- palladium solute at the Σ5 (310)[001] coincidence-site-lattice symmetric tilt boundary in bcc molybdenum, preferred segregation site, areal solute density 1/0.78 nm⁻²: r2SCAN meta-GGA shortest Pd-Mo distance from the solute 2.61 Å, Bader charge of the Pd solute -0.80 e, Voronoi volume of the Pd solute 17.7 Å³